Computed values

PBEsol, harmonic predicts that Ca (space group Im-3m) has a lowest phonon frequency at cell-doubling q-points (PBEsol, negative if imaginary) of 34 cm-1, a largest imaginary phonon frequency from PBEsol (shown as negative, 0 if none) of 0 cm-1, a maximum lattice vibrational frequency at the PBEsol level of 171 cm-1, a PBEsol mean phonon frequency ⟨ω⟩ of 111 cm-1, an ω_upper/ω_lower for the first phonon band gap (PBEsol, 1 if none) of 1 and a phonon zero-point energy (ZPE) with the PBEsol functional of 20.7 meV atom⁻¹.